| crystal | case | functional | length of the new oxygen–hydrogen bond in the reaction product [Å] |
|---|---|---|---|
| α-cristobalite SiO2(101) with 4.9 single silanols per nm² | etch step (*O)SiF2(CH3) + HCl(g) → *OH + SiClF2(CH3)(g) (HCl breaking the last Si-O back bond), 1.63 nm² cell | r2SCAN+rVV10 | 0.97 |